Computed values

clean W(110) surface, reaction Mo(NtBu)2(NMe2)2 → Mo(NtBu)(NMe2)2* + NtBu* (Mo(NtBu)2(NMe2)2 = bis(tert-butylimido)bis(dimethylamido)molybdenum) at a full inhibitor layer of acetic acid (bound by AcOH → C2H3O2* + ½ H2; 7.4 per nm²), A = 1.48 nm² per cell
functional: optB88-vdW//r2SCAN+rVV10
remark: not checked against measurements; a surface atom is drawn up, over an unknown barrier; from a constrained structure, not a true saddle
ΔE‡ relative to the separated reactants: 7.16 eV
transition-state energy relative to the adsorbed state: 8.06 eV
inhibitor-induced shift in transition-state energy (inhibited minus uninhibited surface, each at its best site): 11.66 eV

bare Ru(0001), reaction MoO2Cl2 → MoO2Cl* + Cl* at a full inhibitor layer of ethanol (bound by EtOH → C2H5O* + ½ H2; 5.7 per nm²), less one molecule per cell,, 1.57 nm² cell
functional: optB88-vdW//r2SCAN+rVV10
remark: not checked against measurements; the inhibitors move aside, over an unknown barrier; the top may be a constrained point on the way into the layer
ΔE‡ relative to the separated reactants: -0.46 eV

amorphous SiO2 with 4.1 OH/nm², reaction Mo(CO)6 → Mo(CO)5* + CO at a full inhibitor layer of pivalic acid (bound by tBuCOOH + OH* → C5H9O2* + H2O; 2.8 per nm²), A = 1.45 nm² per cell
functional: r2SCAN+rVV10
remark: not checked against measurements; one patch of a glass that a learned potential made; the slab has a lower form
ΔE‡ relative to the separated reactants: 1.46 eV
transition-state energy relative to the adsorbed state: 2.01 eV
inhibitor-induced shift in transition-state energy (inhibited minus uninhibited surface, each at its best site): 1.08 eV
reaction energy to the adsorbed products, relative to the separated reactants: 1.08 eV
reaction energy from the separated reactants to the separated products: 1.30 eV

clean TiN(100), reaction RuCp2 → C10H9Ru* + H* (by C-H scission, with the H going to the surface's N; RuCp2 = bis(cyclopentadienyl)ruthenium) at a full inhibitor layer of butylphosphonic acid (bound by BuPO3H2 → PC4H10O3* + ½ H2; 5.6 per nm²), less one molecule per cell,, A = 1.78 nm² per cell
functional: optB88-vdW//r2SCAN+rVV10
remark: not checked against measurements; a structure isn't fully relaxed; from a constrained structure, not a true saddle
ΔE‡ relative to the separated reactants: 4.37 eV
transition-state energy relative to the adsorbed state: 5.21 eV
inhibitor-induced shift in transition-state energy (inhibited minus uninhibited surface, each at its best site): 4.06 eV

amorphous Si3N4, reaction Si-N + HF → Si-F + H-N of one molecule with one Si-N bond, at one 1.66 Å bond picked for a low transition state, with the attacked Si bonded to 4 N, and the leaving N to 3 Si at angles of 113° and 121° to the bond
functional: PBE0-D3(BJ) on r2SCAN+rVV10 geometries
remark: barely checked against measurements; a learned potential made the glass; probably about 0.2 eV too low, to judge by coupled cluster on molecules; the attacked bond doesn't fully break
ΔE‡ (relative to the separated gas molecule and glass): -0.21 eV
reaction barrier measured from the molecule's most stable state beside the bond: 0.31 eV

amorphous Al2O3 with 7.2 OH/nm², reaction MoCl5 → MoCl4* + Cl* at a full inhibitor layer of butyl(dimethylamino)dimethylsilane (bound by SiMe2(nBu)(NMe2) + H* → SiC6H15* + C2H7N; 2.7 per nm²), less one molecule per cell,, A = 1.11 nm² per cell
functional: HSE06-D3(BJ)//r2SCAN+rVV10
remark: not checked against measurements; an unconfirmed saddle; one patch of a glass that a learned potential made; the reference layer relaxed to a lower form; the slab has a lower form
ΔE‡ relative to the separated reactants: -0.19 eV
transition-state energy relative to the adsorbed state: 1.13 eV
inhibitor-induced shift in transition-state energy (inhibited minus uninhibited surface, each at its best site): 1.77 eV

clean Cu(111) surface, reaction Hf(OtBu)4 → Hf(OtBu)3* + OtBu* (Hf(OtBu)4 = tetrakis(tert-butoxo)hafnium) at a full inhibitor layer of ethanol (bound by EtOH → C2H5O* + ½ H2; 4.7 per nm²), less one molecule per cell,, A = 1.48 nm² per cell
functional: optB88-vdW//r2SCAN+rVV10
remark: not checked against measurements; includes a rearrangement of the surface; the inhibitors move aside, over an unknown barrier
ΔE‡ relative to the separated reactants: 0.18 eV
transition-state energy relative to the adsorbed state: 1.43 eV
inhibitor-induced shift in transition-state energy (inhibited minus uninhibited surface, each at its best site): 0.94 eV

amorphous HfO2 with 6.7 OH/nm², reaction Hf(NMe2)4 → HfC8H24N4(H)* (in which the surface's O-H bond parts, with what it took from the surface in brackets; Hf(NMe2)4 = tetrakis(dimethylamido)hafnium) at a full inhibitor layer of butylamine (bound by BuNH2 + OH* → C4H10N* + H2O; 4.2 per nm²), less one molecule per cell,, A = 1.19 nm² per cell
functional: rev-vdW-DF2//r2SCAN+rVV10
remark: not checked against measurements; one patch of a glass that a learned potential made; the top may be a constrained point on the way into the layer
ΔE‡ relative to the separated reactants: 0.17 eV
inhibitor-induced shift in transition-state energy (inhibited minus uninhibited surface, each at its best site): 2.05 eV